Simulation summary

Mg2GeSiN4 [Pc]
functional: G₀W₀@r²SCAN (with r²SCAN's spin-orbit coupling added)
calculated G0W0+SOC direct band gap: 5.70 eV
calculated energy difference between the lowest direct and fundamental quasiparticle gaps (G₀W₀ including spin–orbit coupling): 0.21 eV

tetragonal AsB2P [P-4m2], interstitial H
functional: r²SCAN, against HSE06's band edges
EC − ED: 1.01 eV
deepest defect energy level (above the VBM or below the CBM, whichever is closer): 0.60 eV
acceptor ionization energy: 1.38 eV
formation energy of H_i⁺ at the VBM: 2.39 eV

hexagonal C5Hf4W [P63/mmc]
functional: DFT (r2SCAN)
magnetic moment: 0.00 μ_B/atom

monoclinic O4PbTi [P21/c]
functional: r²SCAN+rVV10
magnetic moment: 0.00 μ_B/atom

rhombohedral Hg2N2Zr3 [R-3m]
functional: DFT (r2SCAN)
calculated band-gap energy: 0.00 eV

trigonal Ge2MgTe3 [P-3m1]
functional: r²SCAN+rVV10
elastic shear modulus: 35 GPa
Young's modulus E: 87 GPa

monoclinic Ag2BeS2Se2Si [C2]
functional: r²SCAN+rVV10
V/N: 20.3 Å^3/atom

cubic SSc3Se3 [I4132]
functional: DFT (r2SCAN)
surface energy for the energetically favored orientation and termination: 0.50 J/m^2
Φ (lowest-energy face, lowest-energy termination): 3.87 eV

Ba4TiBi4 [P42/nmc], elements: metals
functional: r²SCAN+rVV10
minimum swap energy ΔE_swap over pairs of unlike atoms: 3.41 eV

cubic FSY [P213]
functional: DFT (r2SCAN)
crystal density: 4.10 g cm⁻³
formation energy with respect to competing phases: 28 meV/atom
E_coh: 5.96 eV atom⁻¹
measured: FSY (hexagonal β, P63/mmc): density = 3.93 g/cm³ (293 K, directly measured, not X-ray, direct density measurement)

orthorhombic BeSb2Sr2 [Pmmn]
functional: r²SCAN+rVV10
crystal density: 4.71 g cm⁻³
formation energy with respect to competing phases: 35 meV/atom
E_coh: 3.56 eV atom⁻¹

orthorhombic BMn2 [Cmcm], (111) surface, slab: large
functional: DFT (r2SCAN)
E_ads(H) from r2SCAN: -0.48 eV
E_ads(Cl) from r2SCAN: -1.71 eV
hydrogen adsorption energy minus chlorine adsorption energy with the r2SCAN meta-GGA functional: 1.23 eV

trigonal AgCs6I5 [P-3m1]
functional: r²SCAN+rVV10
elastic shear modulus: 9 GPa
Young's modulus E: 21 GPa

orthorhombic AlCa [Cmcm]
functional: DFT (r2SCAN)
crystal density: 2.03 g cm⁻³
formation energy with respect to competing phases: 32 meV/atom
E_coh: 3.10 eV atom⁻¹
D(EF): 0.44 per eV per atom

cubic CaCuGe3 [Pm-3n], (211) surface
functional: DFT (r2SCAN)
remark: perhaps lowered by a distortion
surface energy per unit area: 0.46 J/m^2

orthorhombic Ge2MoN4 [Imma]
functional: DFT (r2SCAN)
bulk modulus K: 236 GPa